Simulation summary

Within r2SCAN, Mn2Al (space group I4/mmm) is found to have a mean interband ε2 from 800 to 2500 nm of 29.
Within r2SCAN, Y2Sc2Sn2O (space group I4/mmm, no. 139) is found to have a mean interband ε2 from 800 to 2500 nm of 18.
Sr2MgAg3As4 (space group P-4m2, no. 115) was studied in r2SCAN, where its mean interband ε2 from 800 to 2500 nm equals 6.2.
Within r2SCAN, PrCuAl3 (space group I4mm, no. 107) is found to have a mean interband ε2 from 800 to 2500 nm of 34.
NbNiRu (space group Amm2, no. 38) was studied in r2SCAN, where its mean interband ε2 from 800 to 2500 nm equals 56.
Within r2SCAN, W2AlB (space group P63/mmc, no. 194) is found to have a mean interband ε2 from 800 to 2500 nm of 18.
Sc8P4Se3 (space group C2/m, no. 12) was studied in r2SCAN, where its mean interband ε2 from 800 to 2500 nm equals 17.
Within r2SCAN, CaScAl2 (space group P4/mmm, no. 123) is found to have a mean interband ε2 from 800 to 2500 nm of 17.
Within r2SCAN, MgZr6Zn5 (space group Immm) is found to have a mean interband ε2 from 800 to 2500 nm of 32.
Ca2CoGa4Ge2 (space group I4/mmm) was studied in r2SCAN, where its mean interband ε2 from 800 to 2500 nm equals 26.
Within r2SCAN, ScMgAl (space group P63/mmc, no. 194) is found to have a mean interband ε2 from 800 to 2500 nm of 30.
AuGe2S2 (space group C2/m, no. 12) was studied in r²SCAN+rVV10, where its mean interband ε2 from 800 to 2500 nm equals 8.2.